First-principles data

Crystal	System	Functional	Remark	Most stable defect charge state with the Fermi energy at the valence-band maximum of GaN [e]	q(EF = E_CBM), GaN [e]
V_N–2H complex near the Al2O3/GaN(0001) interface	0.9 Å into the GaN from its (000-1) nitrogen-face interface with Al2O3 (interface 2)	HSE06 hybrid DFT	one site in one model; shallow levels aren't counted; the passivant doesn't stay bonded at the defect; includes a wider rearrangement of the stack; the defect moves or rebonds away from this site	5	1
substitutional C on the Ga site near the interface of Si3N4 on the polar faces of GaN	0.5 Å into the GaN from its (0001) gallium-face interface with Si3N4 (interface 1)	HSE06 hybrid DFT	one site in one model; shallow levels aren't counted; includes a wider rearrangement of the stack	1	-1
an O vacancy near the interface of SiO2 on the polar faces of GaN	1.2 Å into the amorphous SiO2 from interface 1, the Ga face, (0001), of GaN against SiO2	HISS	one site in one model; shallow levels aren't counted	2	0.00
O vacancy with added NH near the interface of Al2SiO5 on GaN(0001)	interface 1 between GaN (Ga face, (0001)) and amorphous Al2SiO5, 0.8 Å into the Al2SiO5	HSE06 hybrid DFT	one site in one model; shallow levels aren't counted	2	0.00
an O vacancy near the interface of HfO2 on GaN(0001)	1.5 Å into the amorphous HfO2 from interface 2, the N face, (000-1), of GaN against HfO2, at a site bonded to 3 Hf	r2SCAN meta-GGA	one site in one model; shallow levels aren't counted; the defect moves or rebonds away from this site	1	0.00
H interstitial near the interface of pseudomorphic Al0.5Ga0.5N with GaN(0001)	z = 5.1 Å into the GaN from interface 2, GaN N face (000-1) against Al0.5Ga0.5N, coordination 1 N (q = +1) and 3 Ga (q = -1)	HISS	one site in one model; shallow levels aren't counted; its depth differs with its charge	1	-1